## t-ZrO2
DFT-r2SCAN results
electron band mass: 0.89 m_0

## GaCo5S8 (F-43m, cubic)
DFT-r2SCAN results
crystallographic density Dx: 4.77 g/cm^3